DFT-r2SCAN run on Zr2FeAl3 (P63/mmc) finished: net spin moment = 0.0 μ_B/atom
vdW-DF3-opt2 run on InSe (I-4, No. 82) finished: net spin moment = 0.0 μ_B/atom
DFT-r2SCAN run on OsKO3 (R-3m, No. 166) finished: net spin moment = 0.0 μ_B/atom
DFT-r2SCAN run on HfNiP (P-6m2) finished: net spin moment = 0.0 μ_B/atom
DFT-PBE run on WSCl4 (P-1, No. 2) finished: net spin moment = 0.0 μ_B/atom
r2SCAN+rVV10 run on Be2Mn3N (C2/m, No. 12) finished: net spin moment = 0.0 μ_B/atom
DFT-r2SCAN run on MnSc2Si2 (P4/mbm, No. 127) finished: net spin moment = 0.0 μ_B/atom
HSEsol run on ScLiNa2P2 (Ibam, No. 72) finished: net spin moment = 0.0 μ_B/atom